DFT results

Within DFT (PBEsol), InAl7N8 (space group P3m1) is found to have a hole conductivity effective mass (directional harmonic mean) of 0.804 m_e.
CdSnCl4 (space group C2/m) was studied in WC, where its hole conductivity effective mass (directional harmonic mean) equals 1.691 m_e.
Within DFT (PBEsol), ordered In<sub>0.4</sub>Ga<sub>0.6</sub>P<sub>0.4</sub>As<sub>0.6</sub> (space group Imm2, No. 44) (at 4 GPa) is found to have a hole conductivity effective mass (directional harmonic mean) of 0.111 m_e.
Within DFT (PBE), GeSi<sub>11</sub> (space group Cm, No. 8) is found to have a hole conductivity effective mass (directional harmonic mean) of 0.207 m_e, a Voigt–Reuss–Hill shear modulus of 61.00 GPa, a Young's modulus (Voigt–Reuss–Hill average) of 148.1 GPa, a Hill-averaged Poisson ratio of 0.214 and an empirically estimated Vickers hardness of 9.211 GPa.
Within TASK, rock salt MgS (+2.25% biaxial strain in the (111) plane, other dimensions held) is found to have a hole conductivity effective mass (directional harmonic mean) of 0.589 m_e.
MgGeZnO3 (space group P3m1) (on the lattice of MgCdZnO3) was studied in DFT (PBE), where its hole conductivity effective mass (directional harmonic mean) equals 7.569 m_e.
ordered Na<sub>2</sub>S<sub>0.5</sub>Se<sub>0.5</sub> (space group P4/mmm, No. 123) (+2% biaxial strain in the (001) plane, other dimensions held) was studied in r2SCAN+D3(BJ) (remark: doubtful), where its hole conductivity effective mass (directional harmonic mean) equals 0.973 m_e.
Within SCAN, Ge2SbBiTe5 (space group P3m1) is found to have a hole conductivity effective mass (directional harmonic mean) of 0.041 m_e.